Simulation summary

At the r2SCAN level, TlNbTeO6 (No. 46) shows a formation energy of -1.82 eV/atom.

At the r2SCAN level, V5Ge (No. 65) shows a formation energy of -0.22 eV/atom.

According to PBEsol, NaBa2O (No. 67) has a formation energy of -1.34 eV/atom.

According to HSE06, Cu2ZnSnSeS3 (Cm) has a formation energy of -0.57 eV/atom.

At the r2SCAN level, Al2V4O9 (No. 165) shows a formation energy of -2.84 eV/atom.

According to r2SCAN, Ca2Au6Si3 (No. 189) has a formation energy of -0.51 eV/atom.

At the r2SCAN level, Ru2Si3 (No. 60) shows a formation energy of -0.62 eV/atom.

According to revTPSS, W5Al (Cmmm) has a formation energy of 0.06 eV/atom.

At the r2SCAN level, BaSb (No. 189) shows a formation energy of -1.23 eV/atom.

According to r2SCAN, Zn3Se2S (Cc) has a formation energy of -0.89 eV/atom.

According to r2SCAN, xenotime-type DyAsO4 has a formation energy of -2.65 eV/atom.

At the r2SCAN level, Gd2O2Te (No. 139) shows a formation energy of -3.20 eV/atom.

According to HSE06, Sr3P2O2S6 (No. 147) has a formation energy of -1.73 eV/atom.

At the r2SCAN level, TaVP (No. 62) shows a formation energy of -0.91 eV/atom.

At the PBEsol level, Co24Pt5 (No. 217) shows a formation energy of -0.01 eV/atom.

According to r2SCAN, AgMg2F5 (No. 63) has a formation energy of -3.12 eV/atom.

According to r2SCAN, TaAu4 (No. 139) has a formation energy of -0.06 eV/atom.

At the r2SCAN level, Dy3Rh7Si4 (No. 12) shows a formation energy of -1.09 eV/atom.

According to HSE06+D3, SbAsS3 (No. 62) has a formation energy of -0.20 eV/atom.

At the HSE06+D3 level, CuPO3F (No. 2) shows a formation energy of -1.92 eV/atom.

At the r2SCAN level, Ce2OsSi3 (No. 69) shows a formation energy of -0.71 eV/atom.

According to HSE06, ZrGe7O16 (No. 71) has a formation energy of -1.87 eV/atom.

At the r²SCAN+U level, Ni34Tc3O40 (No. 139) shows a formation energy of -1.26 eV/atom.

At the r2SCAN level, bcc Cr (without spin polarization) shows a formation energy of 0.26 eV/atom.